Simulation summary

tetragonal calcium indium oxide (Ca4InO5) (No. 87) by DFT (r2SCAN) -> density 4.20 g/cm^3, E_hull (compound itself excluded from the hull) 124 meV/atom, cohesive energy (E_coh) 5.26 eV atom⁻¹, DOS at the Fermi level 0.09 per eV per atom
LuCu6Ta7O22 (C2), (021) surface by r2SCAN+U -> specific surface energy 1.25 J m⁻²
In2GaAlP4 (I-42m) by QSGW with the vertex -> quasiparticle band gap from QSGW including vertex corrections 2.32 eV, lowest direct QP bandgap (QSGW incl. vertex correction) 2.32 eV [measured: Al0.25Ga0.25In0.5P (alloy, F-43m): band gap = 2.25 eV (disordered alloy, at direct-indirect crossover composition)]
monoclinic tin molybdenum oxide (SnMoO4) (No. 15) by r2SCAN+U -> formation energy from the elements -1.76 eV atom⁻¹
orthorhombic AlTeBr (No. 58) by r2SCAN+rVV10 with the gap of HSE06, with independent particles -> k_film(193 nm) 1.91, n (film, λ = 193 nm) 2.09
triclinic Ac2Ge2O7 (No. 2) by DFT (r2SCAN) -> modulus of rigidity 34 GPa, modulus of elasticity in tension 92 GPa
CuTeSeBr (P21/c) by r2SCAN+rVV10 -> total magnetic moment per atom 0.00 μB/atom
monoclinic MgGa2GeN4 (No. 7) by DFT (r2SCAN) -> modulus of rigidity 101 GPa, modulus of elasticity in tension 256 GPa
trigonal osmium beryllium germanide (OsBeGe) (No. 151) by hybrid DFT (HSE06) -> calculated minimum vertical gap between the valence and conduction bands 1.01 eV, calculated band gap including spin-orbit coupling 0.78 eV
B2 TaMo, spin-orbit: if heavy by the Boltzmann equation for a metal (on r2SCAN's electron-phonon coupling, with PBEsol's spin-orbit correction) -> intrinsic (phonon-limited) resistivity ρe-ph at T = 300 K (r²SCAN plus SOC correction, if any) 4.53 μΩ-cm, phonon-limited resistivity at 300 K along the most conductive direction (r2SCAN, with any spin-orbit correction) 4.53 μΩ-cm, ρ_max/ρ_min over directions (r2SCAN, SOC-corrected where applicable) 1.00, electron mean free path λ at 300 K (r2SCAN, with any SOC correction) 16.7 nm, Drude relaxation time at 300 K (r2SCAN, with any spin-orbit correction) 17.4 fs, 300 K nanowire resistivity for a square cross section 8 nm on a side 14.2 μΩ-cm
tetragonal NaBa4Sc2B8O18ICl2 (No. 102) by r2SCAN, for one domain at 0 K -> unsigned longitudinal piezoelectric modulus d in the c direction 10.7 pC/N
cubic beryllium oxide (BeO) (No. 216) by r2SCAN+rVV10 -> formation energy from the elements -3.02 eV atom⁻¹ [measured: BeO (α, P63mc): formation enthalpy = -145.4 kcal/mol (298 K)]
monoclinic potassium tantalum oxide (K3TaO4) (No. 13) by r2SCAN+rVV10 -> density 4.77 g/cm^3, E_hull (compound itself excluded from the hull) 39 meV/atom, cohesive energy (E_coh) 5.27 eV atom⁻¹
monoclinic yttrium gallium oxide (Y4Ga2O9) (No. 14) by hybrid DFT (HSE06) -> calculated minimum vertical gap between the valence and conduction bands 5.33 eV
Mn5Sc2S8 (I4/mmm), (110) surface by DFT (r2SCAN) -> specific surface energy 0.49 J m⁻²
orthorhombic niobium selenide (NbSe5) (No. 63) by vdW-DF3-opt2 -> formation energy from the elements -0.43 eV atom⁻¹
hexagonal scandium zirconium phosphide (Sc4ZrP5) (No. 194), (10-13) surface by DFT (r2SCAN) -> specific surface energy 1.52 J m⁻²
monoclinic zinc scandium hafnium nitride (ZnSc8Hf6N15) (No. 12) by DFT (r2SCAN) -> modulus of rigidity 172 GPa, modulus of elasticity in tension 415 GPa
CdAlGe3Si3AsSe (R3m) by DFT (r2SCAN) -> density 4.33 g/cm^3, cohesive energy (E_coh) 3.79 eV atom⁻¹
rhombohedral strontium nickel germanide (SrNi2Ge) (No. 166) by DFT (r2SCAN) -> rms group velocity of electrons at the Fermi energy 6.29 10⁵ m/s, intermediate-to-minimum plasma frequency ratio 3.8
monoclinic copper gold tungsten telluride (CuAuWTe4) (No. 11) by DFT (r2SCAN) -> total magnetic moment per atom 0.00 μB/atom
rhombohedral tin selenide (Sn3Se4) (No. 166) by optB86b-vdW -> total magnetic moment per atom 0.00 μB/atom
ZrNi2B2C (I4/mmm), (101) surface, no spin by DFT (r2SCAN) -> specific surface energy 2.33 J m⁻²
monoclinic potassium silver gold sulfide (K2AgAuS2) (No. 12) by r2SCANh -> high-frequency dielectric constant ε∞ 4.17, minimum optical phonon frequency at q = 0 57 cm-1, highest Γ-point phonon frequency including LO–TO splitting 352 cm-1
cubic yttrium zirconium nitride (Y2Zr6N7) (No. 225), spin-orbit: if heavy by isotropic Eliashberg theory in r2SCAN -> isotropic Eliashberg Tc (r2SCAN, SOC-corrected where applicable) 3.7 K
rhombohedral strontium calcium magnesium telluride (Sr5Ca4MgTe10) (No. 166) by r2SCAN with the gap of HSE06, with independent particles -> k_film(248 nm) 1.58, n (film, λ = 248 nm) 2.79
CaGa3AlThN6 (P1), (110) surface by DFT-PBEsol -> specific surface energy 1.27 J m⁻²
Ba2ThTe4 (Pbam), temperature: 900, bands: hse06, carriers: electrons, doping: 19 by AMSET without the carriers' screening of phonons (r2SCAN's bands fitted to HSE06's, with spin-orbit coupling) -> thermoelectric power from AMSET for 10¹⁹ electrons/cm³ at 900 K -386 uV/K, AMSET power factor at 900 K and optimal electron doping 2.6 μW/(cm K²), AMSET power factor at 900 K and optimal electron doping along the most favourable axis 6.3 μW/(cm K²), AMSET peak σS² along the most favourable axis divided by σS² along the least favourable axis at equal n-type doping and 900 K 11.1, peak dimensionless figure of merit for electron carriers at 900 K with an assumed phonon thermal conductivity κph 0.21
BaAu2SiSe4 (I222) by DFT (r2SCAN) -> V/N 27.9 Å3/atom
ζ-V4C3 by DFT (r2SCAN) -> K0 273 GPa
rhombohedral Sr4La4Al6WSiO24 (No. 146) by hybrid DFT (HSE06) -> HSE06 Raman shift of the most intense line 931 cm-1, HSE06-calculated scattering efficiency S of the strongest Raman band above 50 cm⁻¹ 203.5 10⁻⁹ per cm and steradian, HSE06 differential Raman cross section per unit volume summed over all non-LO lines above 50 cm⁻¹ 394.5 10⁻⁹ per cm and steradian, integrated intensity of the strongest Raman mode normalized to the total spectral area, calculated with HSE06 52 %, HSE06 maximum zone-center phonon frequency without the non-analytical term correction 931 cm-1
hexagonal magnesium tantalum boride (MgTa3B8) (No. 191), spin-orbit: if heavy by the Boltzmann equation for a metal (on r2SCAN's electron-phonon coupling, with PBEsol's spin-orbit correction) -> electron-phonon resistivity ρe-ph at T = 300 K 17.38 μΩ-cm, phonon-limited resistivity at 300 K along the most conductive direction (r2SCAN, with any spin-orbit correction) 14.82 μΩ-cm, ρ_max/ρ_min over directions (r2SCAN, SOC-corrected where applicable) 1.28, electron mean free path λ at 300 K (r2SCAN, with any SOC correction) 9.4 nm, Drude relaxation time at 300 K (r2SCAN, with any spin-orbit correction) 11.8 fs, electrical resistivity of a square nanowire 8 nm wide at 300 K (r2SCAN, with any SOC correction) 29.7 μΩ-cm